Computed values

With r2SCAN+rVV10, we obtain for Ag3InGa8Se14 (Cm) a nearest neighbours (Ga–Se) of 2.37 Å, a nearest neighbours (Ag–Se) of 2.58 Å and a nearest neighbours (In–Se) of 3.37 Å.
Calculations on K2PbSnS4 (Pmn21) with r2SCAN+rVV10 yield a nearest neighbours (Sn–S) of 2.39 Å, a nearest neighbours (Pb–S) of 2.59 Å and a nearest neighbours (K–S) of 3.04 Å.
With r2SCAN meta-GGA, we obtain for orthorhombic Co10ScZr (Pmmm, #47) a nearest neighbours (Co–Co) of 2.38 Å, a nearest neighbours (Sc–Co) of 2.74 Å and a nearest neighbours (Zr–Co) of 2.76 Å.
Calculations on trigonal EuGeO6Ru (P312, #149) with r2SCAN meta-GGA yield a nearest neighbours (Ge–O) of 1.89 Å, a nearest neighbours (Ru–O) of 1.94 Å and a nearest neighbours (Eu–O) of 2.36 Å.
With r2SCAN meta-GGA, we obtain for monoclinic TeTi3 (P21/m, #11) a nearest neighbours (Ti–Ti) of 2.77 Å and a nearest neighbours (Ti–Te) of 2.80 Å.
Calculations on monoclinic CuFeSe4 (P2/m, #10) with r2SCAN meta-GGA yield a nearest neighbours (Se–Se) of 2.38 Å, a nearest neighbours (Fe–Se) of 2.49 Å and a nearest neighbours (Cu–Se) of 2.54 Å.
With r2SCAN+rVV10, we obtain for triclinic C10H13NO4 (P-1, #2) a nearest neighbours (H–N) of 1.01 Å, a nearest neighbours (C–H) of 1.09 Å, a nearest neighbours (C–O) of 1.22 Å, a nearest neighbours (C–N) of 1.31 Å and a nearest neighbours (C–C) of 1.41 Å.
Calculations on orthorhombic C2Hf4Ni (Cmcm, #63) with r2SCAN meta-GGA yield a nearest neighbours (Hf–C) of 2.26 Å and a nearest neighbours (Hf–Ni) of 2.52 Å.
With r2SCAN meta-GGA, we obtain for hexagonal CoGe2In3La3 (P-62m, #189) a nearest neighbours (Co–In) of 2.84 Å, a nearest neighbours (In–Ge) of 2.96 Å and a nearest neighbours (La–Co) of 3.02 Å.
Calculations on tetragonal CuRuSc6 (I4/mmm, #139) with r2SCAN meta-GGA yield a nearest neighbours (Sc–Cu) of 2.78 Å, a nearest neighbours (Sc–Ru) of 2.78 Å and a nearest neighbours (Sc–Sc) of 3.09 Å.
Calculations on monoclinic CeNa2SrTe4 (P2/m, #10) with r2SCAN+rVV10 yield a nearest neighbours (Ce–Te) of 3.06 Å, a nearest neighbours (Na–Te) of 3.16 Å and a nearest neighbours (Sr–Te) of 3.27 Å.
With r2SCAN+rVV10, we obtain for orthorhombic C3HO6Tb (Pnma, #62) a nearest neighbours (H–C) of 1.09 Å, a nearest neighbours (C–O) of 1.24 Å and a nearest neighbours (Tb–O) of 2.39 Å.
With r2SCAN+rVV10, we obtain for YSe2 (Immm) a nearest neighbours (Se–Se) of 2.39 Å and a nearest neighbours (Y–Se) of 2.79 Å.
With r2SCAN+rVV10, we obtain for monoclinic CsI8Rb2Th (P2/m, #10) a nearest neighbours (Th–I) of 3.05 Å, a nearest neighbours (I–I) of 3.29 Å, a nearest neighbours (Rb–I) of 3.56 Å and a nearest neighbours (Cs–I) of 4.05 Å.
Calculations on tetragonal Ag2Mn3O8Se2Sr4 (I4/mmm, #139) with r2SCAN meta-GGA yield a nearest neighbours (Mn–O) of 1.88 Å, a nearest neighbours (Sr–O) of 2.53 Å, a nearest neighbours (Ag–Ag) of 2.76 Å and a nearest neighbours (Ag–Se) of 2.77 Å.
Calculations on ZrPd2Si2 (I4/mmm) with r2SCAN meta-GGA yield a nearest neighbours (Si–Si) of 2.28 Å, a nearest neighbours (Pd–Si) of 2.42 Å and a nearest neighbours (Zr–Si) of 3.01 Å.